First-principles data

Nd3NbO7 (Pnma) by r²SCAN -> shear modulus 69.3 GPa, Young's modulus 176 GPa, Poisson ratio 0.27, density 6.62 g/cm³, hydrostatic bulk modulus 120 GPa, universal anisotropy index 0.49
orthorhombic Ag₂CdGeTe₂Se₂ (Fmm2) by r2SCAN+rVV10 -> shear modulus 12.6 GPa, Young's modulus 34.8 GPa, Poisson ratio 0.38, density 5.88 g/cm³, hydrostatic bulk modulus 48.3 GPa, universal anisotropy index 0.71
tetragonal Rh₂ZnSi (P4/mmm) by r²SCAN -> shear modulus 79.0 GPa, Young's modulus 210 GPa, Poisson ratio 0.33, density 9.58 g/cm³, hydrostatic bulk modulus 204 GPa, universal anisotropy index 1.0
monoclinic Ca₂AlSn (P2₁/m) by r²SCAN -> shear modulus 28.2 GPa, Young's modulus 68.7 GPa, Poisson ratio 0.22, density 3.19 g/cm³, hydrostatic bulk modulus 40.3 GPa, universal anisotropy index 0.39
Mn2OF3 (Imma) by r2SCAN+U -> shear modulus 41.8 GPa, Young's modulus 113 GPa, Poisson ratio 0.35, density 4.24 g/cm³, hydrostatic bulk modulus 125 GPa, universal anisotropy index 1.5
trigonal Sr₃MgGe₂O₈ (P-3m1) by r²SCAN -> shear modulus 59.8 GPa, Young's modulus 150 GPa, Poisson ratio 0.25, density 4.91 g/cm³, hydrostatic bulk modulus 100 GPa, universal anisotropy index 0.45
tetragonal PrPt₃B (P4mm) by r²SCAN -> shear modulus 65.8 GPa, Young's modulus 176 GPa, Poisson ratio 0.34, density 14.8 g/cm³, hydrostatic bulk modulus 183 GPa, universal anisotropy index 0.42
hexagonal BaMg₆Au₄ (P-6m2) by r²SCAN -> shear modulus 22.4 GPa, Young's modulus 59.9 GPa, Poisson ratio 0.34, density 7.47 g/cm³, hydrostatic bulk modulus 62.0 GPa, universal anisotropy index 0.15
K2Si4O9 (P63/m) by r²SCAN -> shear modulus 64.6 GPa, Young's modulus 160 GPa, Poisson ratio 0.24, density 3.08 g/cm³, hydrostatic bulk modulus 97.4 GPa, universal anisotropy index 0.52 [observed: K2Si4O9 (amorphous): shear modulus = 19.35 GPa, Young's modulus = 48 GPa; K2Si4O9 (phase not stated): density = 2.335 g/cm³]
triclinic C₈H₁₈Cl₂N₂O₂Zn (P-1) by r2SCAN+rVV10 -> shear modulus 5.7 GPa, Young's modulus 15.2 GPa, Poisson ratio 0.33, density 1.72 g/cm³, hydrostatic bulk modulus 14.2 GPa, universal anisotropy index 4.2
WRu2Zn (Fm-3m) by r²SCAN -> shear modulus 128 GPa, Young's modulus 334 GPa, Poisson ratio 0.30, density 13.4 g/cm³, hydrostatic bulk modulus 282 GPa, universal anisotropy index 0.11
cubic K₃BiSe₃ (P2₁3) by r2SCAN+rVV10 -> shear modulus 9.9 GPa, Young's modulus 24.8 GPa, Poisson ratio 0.25, density 4.12 g/cm³, hydrostatic bulk modulus 16.7 GPa, universal anisotropy index 0.16
hexagonal Yb₄OCl₆ (P6₃mc) by r²SCAN -> shear modulus 17.3 GPa, Young's modulus 46.2 GPa, Poisson ratio 0.34, density 6.32 g/cm³, hydrostatic bulk modulus 46.7 GPa, universal anisotropy index 0.13
tetragonal Rb₂SrTa₂O₇ (I4/mmm) by r²SCAN -> shear modulus 53.6 GPa, Young's modulus 136 GPa, Poisson ratio 0.27, density 6.74 g/cm³, hydrostatic bulk modulus 87.0 GPa, universal anisotropy index 2.7
tetragonal ordered CuTe₀.₂₅Se₀.₅S₀.₂₅ (I-4) by r²SCAN -> shear modulus 13.7 GPa, Young's modulus 38.8 GPa, Poisson ratio 0.42, density 5.81 g/cm³, hydrostatic bulk modulus 76.9 GPa, universal anisotropy index 1.6
cubic Sc₄PS₃ (Pm-3m) by r²SCAN -> shear modulus 67.1 GPa, Young's modulus 166 GPa, Poisson ratio 0.24, density 3.56 g/cm³, hydrostatic bulk modulus 107 GPa, universal anisotropy index 0.86